DFT results

Q: What does PBEsol give for MgMoPd6 (P4/mmm, No. 123)?
A: The electronic DOS in a window of about ±0.4 eV centered on the Fermi energy is 0.592 states/eV per atom.

Q: What does HSE06 give for the Ti2Ru5Al3 (110) surface (P2/m, No. 10) (5.5 Å film)?
A: The workfunction is 3.72 eV.

Task: estimate the PBEsol result for the LiSrP (11-20) surface (P63/mmc, No. 194) (4.3 Å film).
Answer: surface energy per unit area 0.76 J/m2

Task: estimate the r2SCAN result for a (11-20) film of IrCu3Al6 (about 8 Å thick).
Answer: workfunction 4.72 eV